Computed values

compound; space group; method; remark; result
LuNbN2; P63/mmc; HISS; -; electron effective mass 0.31 m_0
V2Ag3; I4/mmm; GGA-PBEsol; -; compression modulus 155 GPa
Mo6IrCu; P4/mmm; r²SCAN; -; average volume per atom 14.9 Å³/atom
InGaScAsS3; Cm; GGA-PBEsol; doubtful; electron effective mass 0.21 m_0